{"compound": "Ga1 In6 Mg2", "space_group": "C2/m", "method": "r2SCAN", "resistivity times mean free path along worst axis [×10⁻¹⁶ Ω m²]": 11.7}
{"compound": "Mn1 Na2 S4 Ti1", "space_group": "P2/m", "method": "r2SCAN", "resistivity times mean free path along worst axis [×10⁻¹⁶ Ω m²]": 434, "spin polarisation of current [%]": 100}
{"compound": "Ba1 Sc1 Zn10", "space_group": "Pmmm", "method": "r2SCAN", "resistivity times mean free path along worst axis [×10⁻¹⁶ Ω m²]": 23.9}
{"compound": "SrPt2GaGe", "space_group": "P4/nmm", "method": "r2SCAN", "resistivity times mean free path along worst axis [×10⁻¹⁶ Ω m²]": 37.3}
{"compound": "NpCoGe2", "space_group": "Cmcm", "method": "r2SCAN", "resistivity times mean free path along worst axis [×10⁻¹⁶ Ω m²]": 44.4}
{"compound": "Ag1 Hf3 Ru2", "space_group": "P4/mmm", "method": "r2SCAN", "resistivity times mean free path along worst axis [×10⁻¹⁶ Ω m²]": 27.4}
{"compound": "Os4 Si12 Y3", "space_group": "Cmce", "method": "r2SCAN", "resistivity times mean free path along worst axis [×10⁻¹⁶ Ω m²]": 59.9}
{"compound": "Ir2 La1 Ta1 Zr1", "space_group": "I-4m2", "method": "r2SCAN", "resistivity times mean free path along worst axis [×10⁻¹⁶ Ω m²]": 28.4}
{"compound": "Cu1 Hf4 Mn1", "space_group": "P4/mmm", "method": "r2SCAN", "resistivity times mean free path along worst axis [×10⁻¹⁶ Ω m²]": 36.3, "spin polarisation of current [%]": 0.0}
{"compound": "Y2Co3Ga4", "space_group": "Fmmm", "method": "r2SCAN", "resistivity times mean free path along worst axis [×10⁻¹⁶ Ω m²]": 19.1, "spin polarisation of current [%]": 29}
{"compound": "N1 P1 Se2 Y4", "space_group": "P2/m", "method": "r2SCAN", "resistivity times mean free path along worst axis [×10⁻¹⁶ Ω m²]": 35.8}
{"compound": "Al1 Ge1 Ti1", "space_group": "P4/nmm", "method": "r2SCAN", "resistivity times mean free path along worst axis [×10⁻¹⁶ Ω m²]": 40.3}
{"compound": "In5 Pt3 Y2", "space_group": "Cmc21", "method": "r2SCAN", "resistivity times mean free path along worst axis [×10⁻¹⁶ Ω m²]": 75.3}
{"compound": "Nb3 Zr1", "space_group": "Immm", "method": "r2SCAN", "resistivity times mean free path along worst axis [×10⁻¹⁶ Ω m²]": 6.80}
{"compound": "Ni3 Ru1 Si4", "space_group": "Pm", "method": "r2SCAN", "resistivity times mean free path along worst axis [×10⁻¹⁶ Ω m²]": 52.7}
{"compound": "Fe1 O6 Ru3", "space_group": "Cmmm", "method": "r²SCAN+U", "resistivity times mean free path along worst axis [×10⁻¹⁶ Ω m²]": 31.5, "spin polarisation of current [%]": -43}